Computed values

At the r2SCAN meta-GGA level, an O atom (bonded to 2 In and 1 Zn; 3.96 Å from the defect) at interstitial H (charge +1; as a hydroxyl; nearest metals Zn at 2.4 Å, Zn at 2.4 Å, Zn at 2.7 Å, In at 2.8 Å and Ga at 2.9 Å) in low-density a-InGaZnO₄ (ρ = 5.24 g/cm³) (remark: not checked against measurements; a learned potential made the glass; includes a lasting rearrangement of the glass; without the cell's charged background, about 0.2 eV higher per unit of positive charge; with the core hole its sign may differ) shows an initial-state O 1s binding-energy shift (relative to its element's mean in the defect-free film) of -0.58 eV and an initial-state O 1s binding-energy shift (relative to the same atom without the defect) of -0.03 eV.
According to r2SCAN meta-GGA, an O atom (bonded to 2 In and 2 Zn; 3.07 Å from the defect) at interstitial H (charge -1; as a hydroxyl; nearest metals In at 2.5 Å, In at 2.5 Å, Zn at 2.9 Å, In at 2.9 Å and Zn at 3.0 Å) in a-In–Ga–Zn–O with cation ratio In:Ga:Zn = 2:1:3 (remark: not checked against measurements; a learned potential made the glass; metals trap two of the electrons, and in HSE06 such forms are almost never as stable as charge +1; includes a lasting rearrangement of the glass; without the cell's charged background, about 0.2 eV higher per unit of positive charge; with the core hole its sign may differ) has an initial-state O 1s binding-energy shift (relative to its element's mean in the defect-free film) of -0.04 eV and an initial-state O 1s binding-energy shift (relative to the same atom without the defect) of -0.17 eV.
According to r2SCAN meta-GGA, an O atom (bonded to 2 In and 1 Ga; 3.20 Å from the defect) at interstitial H (charge -1; as a hydroxyl; nearest metals Ga at 2.4 Å, In at 2.7 Å, In at 2.7 Å, In at 2.9 Å and In at 3.1 Å) in a-In–Ga–Zn–O with cation ratio In:Ga:Zn = 4:1:1 (remark: not checked against measurements; a learned potential made the glass; metals trap two of the electrons, and in HSE06 such forms are almost never as stable as charge +1; includes a lasting rearrangement of the glass; without the cell's charged background, about 0.2 eV higher per unit of positive charge; with the core hole its sign may differ) has an initial-state O 1s binding-energy shift (relative to its element's mean in the defect-free film) of 0.48 eV and an initial-state O 1s binding-energy shift (relative to the same atom without the defect) of 0.16 eV.
At the r2SCAN meta-GGA level, an O atom (bonded to 3 In; to 4 In without the defect; 3.81 Å from the defect) at interstitial H (charge +1; as a hydroxyl; nearest metals In at 2.3 Å, In at 2.6 Å, In at 2.7 Å, In at 2.9 Å and In at 3.3 Å) in amorphous In-Ga-Zn oxide (In:Ga:Zn = 3:1:1) (remark: not checked against measurements; a learned potential made the glass; includes a lasting rearrangement of the glass; without the cell's charged background, about 0.2 eV higher per unit of positive charge; with the core hole its sign may differ) shows an initial-state O 1s binding-energy shift (relative to its element's mean in the defect-free film) of -0.67 eV and an initial-state O 1s binding-energy shift (relative to the same atom without the defect) of -0.63 eV.
At the r2SCAN meta-GGA level, an O atom (bonded to 1 Ga and 2 Zn; 2.82 Å from the defect) at an O vacancy holding two H (charge 0; as two H on metals; the missing O was bonded to 1 Ga and 3 Zn; nearest metals Zn at 1.6 Å, Ga at 2.0 Å, Zn at 2.2 Å, Zn at 2.3 Å and Ga at 3.3 Å) in amorphous GaZnO_x (Ga/Zn = 1/5) (remark: not checked against measurements; a learned potential made the glass; with the core hole its sign may differ) shows an initial-state O 1s binding-energy shift (relative to its element's mean in the defect-free film) of 0.08 eV and an initial-state O 1s binding-energy shift (relative to the same atom without the defect) of 0.01 eV.
According to r2SCAN meta-GGA, an O atom (bonded to 4 In; 3.86 Å from the defect) at an O vacancy (charge 0; the missing O was bonded to 4 In; nearest metals In at 1.7 Å, In at 2.3 Å, In at 2.6 Å, In at 2.7 Å and Ga at 2.9 Å) in amorphous In-Ga oxide (In:Ga = 3:1) (remark: not checked against measurements; a learned potential made the glass; it may ionize in a larger cell; with the core hole its sign may differ) has an initial-state O 1s binding-energy shift (relative to its element's mean in the defect-free film) of 0.17 eV and an initial-state O 1s binding-energy shift (relative to the same atom without the defect) of -0.09 eV.
According to r2SCAN meta-GGA, an O atom (bonded to 2 In and 2 Zn; 2.93 Å from the defect) at interstitial H (charge +1; as a hydroxyl; nearest metals Zn at 2.4 Å, Zn at 2.5 Å, Zn at 2.5 Å, In at 2.8 Å and Zn at 2.9 Å) in amorphous In-Zn oxide (In:Zn = 2:1) (remark: not checked against measurements; a learned potential made the glass; without the cell's charged background, about 0.2 eV higher per unit of positive charge; with the core hole its sign may differ) has an initial-state O 1s binding-energy shift (relative to its element's mean in the defect-free film) of -0.02 eV and an initial-state O 1s binding-energy shift (relative to the same atom without the defect) of 0.15 eV.
At the r2SCAN meta-GGA level, an O atom (bonded to 1 In, 1 Ga and 2 Zn; 3.09 Å from the defect) at an O vacancy (charge 0; the missing O was bonded to 3 In and 1 Zn; nearest metals In at 1.9 Å, Zn at 1.9 Å, In at 2.1 Å, In at 3.2 Å and Zn at 3.5 Å) in a-In–Ga–Zn–O with cation ratio In:Ga:Zn = 3:2:1 (remark: not checked against measurements; a learned potential made the glass; it may ionize in a larger cell; with the core hole its sign may differ) shows an initial-state O 1s binding-energy shift (relative to its element's mean in the defect-free film) of 0.53 eV and an initial-state O 1s binding-energy shift (relative to the same atom without the defect) of 0.10 eV.
According to r2SCAN meta-GGA, an O atom (bonded to 3 In and 1 Ga; 3.77 Å from the defect) at an O vacancy holding one H (charge +1; as H on metal; the missing O was bonded to 2 In and 1 Ga; nearest metals In at 1.9 Å, Ga at 2.0 Å, In at 2.5 Å, In at 3.4 Å and In at 3.4 Å) in amorphous InGaO_x (In/Ga = 2/1) (remark: not checked against measurements; a learned potential made the glass; without the cell's charged background, about 0.2 eV higher per unit of positive charge; with the core hole its sign may differ) has an initial-state O 1s binding-energy shift (relative to its element's mean in the defect-free film) of -0.32 eV and an initial-state O 1s binding-energy shift (relative to the same atom without the defect) of 0.17 eV.
At the r2SCAN meta-GGA level, an O atom (bonded to 1 Ga and 3 Zn; 2.93 Å from the defect) at interstitial H (charge +1; as a hydroxyl; nearest metals Zn at 2.3 Å, Zn at 2.4 Å, Zn at 2.5 Å, Ga at 2.8 Å and Zn at 2.8 Å) in amorphous In-Ga-Zn oxide (In:Ga:Zn = 1:3:6) (remark: not checked against measurements; a learned potential made the glass; without the cell's charged background, about 0.2 eV higher per unit of positive charge; with the core hole its sign may differ) shows an initial-state O 1s binding-energy shift (relative to its element's mean in the defect-free film) of 0.00 eV and an initial-state O 1s binding-energy shift (relative to the same atom without the defect) of 0.02 eV.
According to r2SCAN meta-GGA, an O atom (bonded to 1 In and 3 Zn; 2.84 Å from the defect) at an O vacancy (charge 0; the missing O was bonded to 1 In and 3 Zn; nearest metals Zn at 1.5 Å, In at 1.9 Å, Zn at 2.3 Å, Zn at 2.5 Å and Zn at 3.7 Å) in amorphous In-Ga-Zn oxide (In:Ga:Zn = 2:1:2) (remark: not checked against measurements; a learned potential made the glass; with the core hole its sign may differ) has an initial-state O 1s binding-energy shift (relative to its element's mean in the defect-free film) of -0.42 eV and an initial-state O 1s binding-energy shift (relative to the same atom without the defect) of -0.27 eV.
At the r2SCAN meta-GGA level, an O atom (bonded to 1 Ga and 2 Zn; 2.87 Å from the defect) at an O vacancy holding one H (charge -1; as H on metal; the missing O was bonded to 1 Ga and 3 Zn; nearest metals Ga at 1.8 Å, Zn at 2.6 Å, Zn at 2.6 Å, Zn at 2.7 Å and Ga at 2.8 Å) in amorphous GaZnO_x (Ga/Zn = 1/1) (remark: not checked against measurements; a learned potential made the glass; metals trap two of the electrons; includes a lasting rearrangement of the glass; without the cell's charged background, about 0.2 eV higher per unit of positive charge; with the core hole its sign may differ) shows an initial-state O 1s binding-energy shift (relative to its element's mean in the defect-free film) of -0.53 eV and an initial-state O 1s binding-energy shift (relative to the same atom without the defect) of -0.04 eV.